DFT results

| formula | method | remark | result |
|---|---|---|---|
| a single Co adatom on Ru(0001) with a quarter monolayer of S | transition-state theory on r2SCAN+rVV10 | not checked against measurements; the added element's arrangement is assumed | Γ_hop per path in the easiest direction at 25 °C 2.1e+06 s⁻¹; Γ_hop per path in the easiest direction at 100 °C 3.7e+07 s⁻¹; Γ_hop per path in the easiest direction at 250 °C 9.6e+08 s⁻¹; Γ_hop per path in the easiest direction at 400 °C 5.9e+09 s⁻¹ |
| a single Mo adatom on Mo(110) under 1.5% of biaxial compression | transition-state theory on r2SCAN+rVV10 | not checked against measurements | Γ_hop per path in the easiest direction at 25 °C 260 s⁻¹; Γ_hop per path in the easiest direction at 100 °C 25000 s⁻¹; Γ_hop per path in the easiest direction at 250 °C 4.7e+06 s⁻¹; Γ_hop per path in the easiest direction at 400 °C 8.4e+07 s⁻¹ |
| single Rh adatom on Rh(111) with 25% of the surface-layer atoms replaced by Sn | transition-state theory on PBEsol | not checked against measurements; the added element's arrangement is assumed | Γ_hop per path in the easiest direction at 25 °C 5.6e+06 s⁻¹; Γ_hop per path in the easiest direction at 100 °C 6.9e+07 s⁻¹; Γ_hop per path in the easiest direction at 250 °C 1.2e+09 s⁻¹; Γ_hop per path in the easiest direction at 400 °C 5.9e+09 s⁻¹ |
| single Co adatom on the Cu(111) surface whose outermost layer is one-quarter Si | transition-state theory on PBEsol with r2SCAN+rVV10's prefactor | not checked against measurements; the added element's arrangement is assumed | Γ_hop per path in the easiest direction at 25 °C 15 s⁻¹; Γ_hop per path in the easiest direction at 100 °C 2800 s⁻¹; Γ_hop per path in the easiest direction at 250 °C 1.1e+06 s⁻¹; Γ_hop per path in the easiest direction at 400 °C 3e+07 s⁻¹ |
| single Mo adatom on the Co(0001) surface whose outermost layer is one-quarter Pb | transition-state theory on r2SCAN+rVV10 with RPBE's prefactor | not checked against measurements; the adatom is metastable, as it's lower once it enters or rearranges the surface; the added element's arrangement is assumed | Γ_hop per path in the easiest direction at 25 °C 0.00013 s⁻¹; Γ_hop per path in the easiest direction at 100 °C 0.25 s⁻¹; Γ_hop per path in the easiest direction at 250 °C 1300 s⁻¹; Γ_hop per path in the easiest direction at 400 °C 160000 s⁻¹ |
| single Mo adatom on the W(110) surface whose outermost layer is one-quarter Pt | transition-state theory on RPBE with r2SCAN+rVV10's prefactor | not checked against measurements; the added element's arrangement is assumed | Γ_hop per path in the easiest direction at 25 °C 3.5e-08 s⁻¹; Γ_hop per path in the easiest direction at 100 °C 0.00036 s⁻¹; Γ_hop per path in the easiest direction at 250 °C 13 s⁻¹; Γ_hop per path in the easiest direction at 400 °C 4400 s⁻¹ |
| a single F adatom on bare β-Mo2N(001) | transition-state theory on r2SCAN+rVV10 with rev-vdW-DF2's prefactor | this method missed its lab check on barriers; the slab's magnetism may be an artefact | Γ_hop per path in the easiest direction at 25 °C 3.5e+06 s⁻¹; Γ_hop per path in the easiest direction at 100 °C 5.7e+07 s⁻¹; Γ_hop per path in the easiest direction at 250 °C 1.4e+09 s⁻¹; Γ_hop per path in the easiest direction at 400 °C 8e+09 s⁻¹ |
| single Ru adatom on the Ta(110) surface whose outermost layer is one-quarter Sb | transition-state theory on RPBE with r2SCAN+rVV10's prefactor | not checked against measurements; probably depends on the cell's size; the added element's arrangement is assumed | Γ_hop per path in the easiest direction at 25 °C 2.2e-05 s⁻¹; Γ_hop per path in the easiest direction at 100 °C 0.061 s⁻¹; Γ_hop per path in the easiest direction at 250 °C 500 s⁻¹; Γ_hop per path in the easiest direction at 400 °C 75000 s⁻¹ |
| gold adatom on silver (111) | transition-state theory on RPBE with r2SCAN+rVV10's prefactor | the same calculation in r2SCAN+rVV10 missed its lab check on barriers; only a scale, as the barrier is under 3 kT | Γ_hop per path in the easiest direction at 100 °C 1.1e+11 s⁻¹; Γ_hop per path in the easiest direction at 250 °C 2.1e+11 s⁻¹; Γ_hop per path in the easiest direction at 400 °C 3.1e+11 s⁻¹ |
| single Ru adatom supported on a MoS2 monolayer sheet | transition-state theory on r2SCAN+rVV10 | this method missed its lab check on barriers | Γ_hop per path in the easiest direction at 25 °C 0.011 s⁻¹; Γ_hop per path in the easiest direction at 100 °C 9.9 s⁻¹; Γ_hop per path in the easiest direction at 250 °C 24000 s⁻¹; Γ_hop per path in the easiest direction at 400 °C 1.8e+06 s⁻¹ |
| a single Al adatom on Ir(111) | transition-state theory on r2SCAN+rVV10 | this method missed its lab check on barriers | Γ_hop per path in the easiest direction at 25 °C 1.5e+08 s⁻¹; Γ_hop per path in the easiest direction at 100 °C 1.2e+09 s⁻¹; Γ_hop per path in the easiest direction at 250 °C 1.3e+10 s⁻¹; Γ_hop per path in the easiest direction at 400 °C 4.8e+10 s⁻¹ |
| a single Pt adatom on graphene | transition-state theory on rev-vdW-DF2 with r2SCAN+rVV10's prefactor | the same calculation in r2SCAN+rVV10 missed its lab check on barriers | Γ_hop per path in the easiest direction at 25 °C 5.1e+09 s⁻¹; Γ_hop per path in the easiest direction at 100 °C 1.7e+10 s⁻¹; Γ_hop per path in the easiest direction at 250 °C 6.7e+10 s⁻¹ |
| single Mo adatom on clean TiN(100) | transition-state theory on rev-vdW-DF2 with r2SCAN+rVV10's prefactor | the same calculation in r2SCAN+rVV10 missed its lab check on barriers; functionals disagree on its spin | Γ_hop per path in the easiest direction at 25 °C 1.9e+06 s⁻¹; Γ_hop per path in the easiest direction at 100 °C 3e+07 s⁻¹; Γ_hop per path in the easiest direction at 250 °C 6.6e+08 s⁻¹; Γ_hop per path in the easiest direction at 400 °C 3.7e+09 s⁻¹ |